compound, space group, system, theory, remark, computed Eg^dir [eV]
ordered Ge₀.₇₅Si₀.₂₅O₂, "C2/m, No. 12", -, PBE+D3(BJ), -, 2.048
Sn2HfZrO6, P4/mmm, -, HSE06@PBE, -, 2.744
LaScS₃, "Pnma, No. 62", -, WC, -, 1.590
CdZn₅O₆, "P3m1, No. 156", "+1% (0001) biaxial strain, out-of-plane dimension fixed", LDA, doubtful: the gap is so narrow that the bands may be crossed or inverted, 0.119
ordered Ge₀.₂₅Si₀.₇₅O₂, "P2/m, No. 10", -, PBEsol, -, 3.838
Cs₂CaH₂Cl₂, "P4/mmm, No. 123", -, HSE06, -, 5.048
Sc5InN6, P2/m, +2.4% biaxial strain in the (001) plane, r2SCAN, -, 0.812
Ge₃Hf₃N₈, "P-6, No. 174", ε_biax = -1% in the (0001) plane, HSE06@PBE, -, 2.878